Hf6IrN4 in Cmcm, no. 63 by DFT-HSE06 -> theoretical band gap 0.0 eV
Lu4TiN5 in Immm by DFT-r2SCAN -> theoretical band gap 0.0 eV